Calculated properties

the reaction Si3H8* → SiH3SiH2* + SiH3* on Co/Si-terminated CoSi(100) precovered with 1.9 (EtCp) per nm², 1.56 nm² cell / r²SCAN+rVV10//rev-vdW-DF2 (remark: the same calculation in rev-vdW-DF2 missed its lab check on clean surfaces' barriers; it may split as it lands; the slab's lower magnetic state isn't used) / activation energy (Ea) relative to the adsorbed reactant state 0.52 eV
elementary step cyclo[C(CH2CH3)(SiH)CHCHCHCH]* → cyclo[C(CH2CH3)(Si)CHCHCHCH]* + H* on the Co/Si-terminated CoSi2(110) surface / r²SCAN+rVV10//rev-vdW-DF2 (remark: the same calculation in rev-vdW-DF2 missed its lab check) / activation energy (Ea) relative to the adsorbed reactant state 0.46 eV
ligand dissociation IrO(acac)* → acac* + IrO* on the (100) facet of Ir, acac: acetylacetonate / optB88-vdW//rev-vdW-DF2 (remark: the same calculation in rev-vdW-DF2 missed its lab check; the barrier may be too low, as DFT didn't follow the whole path) / activation energy (Ea) relative to the adsorbed reactant state 0.95 eV
surface step Al(CH3)3* → Al(CH3)2* + CH3* on NiAl(110), aluminum/nickel-terminated, precovered by 1.2 iPr-dad per nm², 1.64 nm² cell, iPr-dad: 1,4-diisopropyl-1,4-diazabutadiene / optB88-vdW//rev-vdW-DF2 (remark: the same calculation in rev-vdW-DF2 missed its lab check on clean surfaces' barriers) / activation energy (Ea) relative to the adsorbed reactant state 0.30 eV / reverse barrier referenced to the products adsorbed separately 0.27 eV / ETS relative to the gas-phase reactant -0.87 eV
cleavage of RuO4* into RuO3* and O* on CsCl-structured RuSi(110) with Ru/Si termination and 6.2 preadsorbed Cl per nm², 0.97 nm² cell / rev-vdW-DF2 (remark: this method missed its lab check on clean surfaces' barriers; the surface itself rearranges; the layer rearranges into a higher form than its reference, and a lower one may exist; the saddle has no imaginary mode on a rigid slab; the search may have missed a lower arrangement of the layer) / activation energy (Ea) relative to the adsorbed reactant state 0.19 eV
reaction SiH2I2* → SiH2I* + I* on Si-terminated TaSi2(10-12) precovered with 3.9 N(CH3)2 per nm², 1.53 nm² cell / RPBE//rev-vdW-DF2 (remark: an adsorbed state may be short-lived; it may split as it lands; the layer rearranges into a higher form than its reference, and a lower one may exist; only an estimate, as no saddle converged; the reactant is unbound in this method, so this means little) / activation energy (Ea) relative to the adsorbed reactant state 2.31 eV
HCOOH* dissociating into CHOH* and O* on Mo (110) precovered with 1.1 methylbenzene per square nanometre, 1.75 nm² cell / RPBE//rev-vdW-DF2 / activation energy (Ea) relative to the adsorbed reactant state 0.53 eV / reverse barrier referenced to the products adsorbed separately 1.55 eV
SiH3SiH2_ad → SiH3_ad + SiH2_ad on Cl-precovered Mo3Si(110) (Si-term., 4.4 Cl_ad/nm²), 1.35 nm² cell / rev-vdW-DF2 (remark: this method missed its lab check on clean surfaces' barriers; the layer rearranges into a higher form than its reference, and a lower one may exist; an adsorbate has partly split; an adsorbed state may be short-lived) / activation energy (Ea) relative to the adsorbed reactant state 0.33 eV
reaction Ti(CH3NCH2)(N(CH3)2)* → Ti(N(CH3)2)* + CH3NCH2* on Si/Ti-terminated Ti5Si3(0001) / rev-vdW-DF2 (remark: this method missed its lab check; the program warned about an electronic state) / activation energy (Ea) relative to the adsorbed reactant state 0.76 eV
elementary step Al(C2H5)2(Cp)* -> Al(C2H5)2* + (Cp)* on the Al/Ru-terminated RuAl(110) slab / r²SCAN+rVV10//rev-vdW-DF2 (remark: the same calculation in rev-vdW-DF2 missed its lab check; an adsorbate's ring lies on the surface, and has nearly left its metal; the slab's lower magnetic state isn't used) / activation energy (Ea) relative to the adsorbed reactant state 0.29 eV
CO2* dissociation to CO* + O* on the HfN(100) surface exposing both Hf and N / RPBE//rev-vdW-DF2 / activation energy (Ea) relative to the adsorbed reactant state 0.18 eV / ETS relative to the gas-phase reactant -0.88 eV
reaction Ru(C6H6)(chd)* → Ru(cyclo[CCHCHCHCHCH])(chd)* + H* on Ru(10-15) precovered with 5.9 O per nm², 1.69 nm² cell, chd: 1,3-cyclohexadiene / optB88-vdW//rev-vdW-DF2 (remark: the same calculation in rev-vdW-DF2 missed its lab check on clean surfaces' barriers; the layer rearranges into a higher form than its reference, and a lower one may exist; an adsorbate's ring lies on the surface, and has nearly left its metal; the search may have missed a lower arrangement of the layer) / activation energy (Ea) relative to the adsorbed reactant state 0.57 eV
bond scission in adsorbed Ti(CH3)Cl yielding Ti(CH3)* + Cl* on the Si/Ti-terminated (131) plane of the C54 polymorph of TiSi2 (Miller indices for a < b < c) / optB88-vdW//rev-vdW-DF2 (remark: the same calculation in rev-vdW-DF2 missed its lab check) / activation energy (Ea) relative to the adsorbed reactant state 1.29 eV
the reaction RhCl(CO)2* → RhCl(CO)* + CO* on Rh(211) precovered with 7.5 NH per nm², 1.07 nm² cell / optB88-vdW//rev-vdW-DF2 (remark: the same calculation in rev-vdW-DF2 missed its lab check on clean surfaces' barriers; the layer rearranges into a higher form than its reference, and a lower one may exist; an adsorbed state may be short-lived) / activation energy (Ea) relative to the adsorbed reactant state 0.21 eV
the reaction AlI3* → AlI2* + I* on Al-terminated γ-TiAl(110) precovered with 8.8 CH3 per nm², 1.37 nm² cell / RPBE//rev-vdW-DF2 (remark: the surface itself rearranges; an adsorbed state may be short-lived; it may split as it lands; the layer has a lower arrangement that the search missed; the barrier may be too high, as the path starts above the reactants' lowest state; the saddle has no imaginary mode on a rigid slab; the search may have missed a lower arrangement of the layer; may include a further rebuilding of the surface; the layer is metastable; the reactant is unbound in this method, so this means little) / activation energy (Ea) relative to the adsorbed reactant state 1.17 eV
cleavage of NH2* into NH* and H* on the Al/Cu-terminated (101) surface of θ-phase CuAl2 / r²SCAN+rVV10//rev-vdW-DF2 (remark: the same calculation in rev-vdW-DF2 missed its lab check) / activation energy (Ea) relative to the adsorbed reactant state 1.61 eV
elementary step Al(C2H5)3F* → Al(C2H5)2F* + C2H5* on the Al-terminated D0₂₃-ZrAl3(110) slab / optB88-vdW//rev-vdW-DF2 (remark: the same calculation in rev-vdW-DF2 missed its lab check) / activation energy (Ea) relative to the adsorbed reactant state 0.54 eV
elementary step CC(O)CHC(CF)O* → CC(O)CHC(C)O* + F* on the Al/Cu-terminated η2-CuAl(001) surface, with cell axes ordered b < c < a / r²SCAN+rVV10//rev-vdW-DF2 (remark: the same calculation in rev-vdW-DF2 missed its lab check; the surface itself rearranges) / activation energy (Ea) relative to the adsorbed reactant state 0.29 eV
splitting of chemisorbed SiI2N(CH3)2 into adsorbed SiIN(CH3)2 and an iodine adatom on Si-terminated Mo5Si3(110) / r²SCAN+rVV10//rev-vdW-DF2 (remark: the same calculation in rev-vdW-DF2 missed its lab check) / activation energy (Ea) relative to the adsorbed reactant state 0.12 eV
WOF4(ads) → WOF3(ads) + F(ads) on Si-terminated tetragonal WSi2(112), CH3-precovered at 4.8 nm⁻², 1.24 nm² cell / optB88-vdW//rev-vdW-DF2 (remark: the same calculation in rev-vdW-DF2 missed its lab check on clean surfaces' barriers; the layer rearranges into a higher form than its reference, and a lower one may exist) / activation energy (Ea) relative to the adsorbed reactant state 1.14 eV / ETS relative to the gas-phase reactant 0.64 eV
reaction Ti(N(CH3)2)Cl* → TiCl* + N(CH3)2* on N/Ti-terminated TiN(100) / optB88-vdW//rev-vdW-DF2 (remark: the same calculation in rev-vdW-DF2 missed its lab check; an earlier saddle may be higher) / activation energy (Ea) relative to the adsorbed reactant state 1.80 eV
reaction Mo(N(CH3)2)* → Mo(CH3NCH2)* + H* on Mo/Si-terminated tetragonal MoSi2(110) / optB88-vdW//rev-vdW-DF2 (remark: the same calculation in rev-vdW-DF2 missed its lab check; the barrier may be too low, as DFT didn't follow the whole path) / activation energy (Ea) relative to the adsorbed reactant state 0.66 eV
dissociation of adsorbed CHCHCH into adsorbed C2H2 and CH on the Al-terminated Ni2Al3(10-11) surface / r²SCAN+rVV10//rev-vdW-DF2 (remark: the same calculation in rev-vdW-DF2 missed its lab check; a much lower path may exist) / activation energy (Ea) relative to the adsorbed reactant state 1.53 eV
the reaction SiBr3Cl* → SiBr2Cl* + Br* on Sc/Si-terminated ScSi(010) (axes c < a < b) / optB88-vdW//rev-vdW-DF2 (remark: the same calculation in rev-vdW-DF2 missed its lab check; it probably has a faster way to split; the saddle is mainly another motion than the bond's breaking) / activation energy (Ea) relative to the adsorbed reactant state 0.00 eV / ETS relative to the gas-phase reactant -3.43 eV
the reaction SiHCl3* → SiCl3* + H* on Ni/Si-terminated NiSi(010) (axes b < a < c) / optB88-vdW//rev-vdW-DF2 (remark: the same calculation in rev-vdW-DF2 missed its lab check; the top lies below the separated reactants or products) / activation energy (Ea) relative to the adsorbed reactant state -0.01 eV / ETS relative to the gas-phase reactant -0.99 eV
reaction Si2Cl6* → SiCl2SiCl3* + Cl* on Si-terminated IrSi(011) (axes b < a < c) precovered with 2.5 CH2CHCH2 per nm², 1.57 nm² cell / r²SCAN+rVV10//rev-vdW-DF2 (remark: the same calculation in rev-vdW-DF2 missed its lab check on clean surfaces' barriers; the barrier may be too high, as the path starts above the reactants' lowest state) / activation energy (Ea) relative to the adsorbed reactant state 1.23 eV / ETS relative to the gas-phase reactant 0.67 eV / ETS(covered) − ETS(clean), both relative to the gas phase 0.58 eV
bond scission of adsorbed CH3CHCH2 that gives CH2CHCH2* and H* on platinum (111) / r²SCAN+rVV10//rev-vdW-DF2 (remark: the same calculation in rev-vdW-DF2 missed its lab check) / activation energy (Ea) relative to the adsorbed reactant state 0.69 eV / ETS relative to the gas-phase reactant -1.10 eV
the reaction Pt(CH3)3(Cp)* → Pt(CH3)3* + (Cp)* on Si-terminated PtSi(011) (axes b < a < c) precovered with 3.8 CH3 per nm², 1.58 nm² cell / optB88-vdW//rev-vdW-DF2 (remark: the same calculation in rev-vdW-DF2 missed its lab check on clean surfaces' barriers; the barrier may be too high, as the path starts above the reactants' lowest state; the saddle has no imaginary mode on a rigid slab; further bonds break past the saddle) / activation energy (Ea) relative to the adsorbed reactant state 1.12 eV / ETS relative to the gas-phase reactant -0.66 eV